We ran LAK on r2SCAN geometries on a Zn atom (neighbours O at 1.93 and 1.97 Å; H at 1.64 Å; nearest metal Zn at 2.78 Å; 1.58 Å from the defect) at an O vacancy holding one H (charge 0; as H on metal; the missing O was bonded to 4 Zn; nearest metals Zn at 1.5 Å, Zn at 1.6 Å, Zn at 1.8 Å, Zn at 2.4 Å and Zn at 3.5 Å) in amorphous Ga-Zn oxide (Ga:Zn = 1:2) (remark: not checked against measurements; a learned potential made the glass; the isotropic part lacks core polarization; this form is never the stable one in HSE06) and found that its zinc-67 isotropic hyperfine constant is -33.0 MHz, its principal ⁶⁷Zn HFCC (smallest in magnitude) is -19.4 MHz, its intermediate-magnitude principal value of the ⁶⁷Zn hyperfine tensor is -37.6 MHz and its ⁶⁷Zn hyperfine coupling A_zz (largest-magnitude principal value) is -42.0 MHz.

We ran ωB97M-V/SMD//B3LYP-D4 with 12 explicit outer waters on Sn(C₃H₃O₄)(H₂O)₃⁺ (aq) (seesaw, singlet, ligand bound by 1 carboxyl O, protonated at carboxyl O; ligand, in any protonation state: malonate) and found that its combined IAO charge of all outer-sphere H2O molecules is 0.26 e.

When a substitutional Ni impurity at the Al site in rhombohedral LaAlO₃ (space group R-3c) (net spin 1 μB at charge 0 and 2 μB at charge -1) is calculated with HISS (remark: this method missed its lab check), the acceptor ionization energy (0/1−) is 1.81 eV and the (0/1−) acceptor level below the conduction band is 4.35 eV.

When interstitial O atom in the vicinity of the a-HfO₂/a-Al₂O₃ interface (1.7 Å into the amorphous Al2O3 from interface 1, bonded to 2 Al + 1 Hf at charge +2, bonded to 3 Al at charge -2, Fermi level at the VBM of amorphous HfO2, against O2 molecules) is calculated with HISS (remark: one site in one model; the defect moves or rebonds away from this site; its depth differs with its charge; not checked against measurements), the E_f (q = +1) is -0.83 eV.

We ran r2SCAN+rVV10 on W(CO)₆ adsorbed at aminated monoclinic HfO₂(001) (bridging NH₂: 3.8 nm⁻², bridging OH: 3.8 nm⁻²) (coverage 0.95 per nm², intact) (remark: the surface is metastable, as it has a lower form; at best metastable, as a reacted form is lower in r2SCAN+rVV10) and found that its surface distortion energy is 0.02 eV, its distortion energy of the adsorbate, E_dist,ads is 0.01 eV, its interaction energy between the deformed adsorbate and the deformed surface is -0.68 eV and its ΔE_c,nl on adsorption (nonlocal dispersion term) is -0.47 eV.

When an O atom (bonded to 2 In and 2 Zn; 2.73 Å from the defect) at interstitial H (charge +1; as a hydroxyl; nearest metals In at 2.6 Å, In at 2.7 Å, In at 2.8 Å, In at 2.9 Å and In at 3.0 Å) in non-crystalline In-Zn oxide of metal composition In:Zn = 2:1 is calculated with HSE06 on r2SCAN geometries (remark: such values missed their lab check; a learned potential made the glass), the ¹⁷O NMR quadrupolar coupling parameter C_Q is -2.27 MHz.

We ran PBEsol ΔSCF on r2SCAN geometries on the complex formed by a substitutional S dopant and a substitutional S dopant in diamond (C) (charge -2, atom: C with 2 C at 1.44 to 1.47 Å and 2 S at 1.67 to 1.94 Å, 1.5 Å from the defect) (remark: such values missed their lab check; one k-point can split like atoms by about 0.3 eV) and found that its C 1s core-level binding energy shift from the defect-free crystal is -4.32 eV.

When CH2CHC adsorbed on Si/Ti-terminated Ti5Si3(0001) is calculated with rev-vdW-DF2 (remark: the program warned about an electronic state), the closest C(ads)–Ti(surf) contact is 2.00 Å, the closest C(ads)–Si(surf) contact is 2.05 Å, the maximum C–C bond distance in the adsorbate is 1.42 Å and the maximum C-H bond length within the adsorbate is 1.13 Å.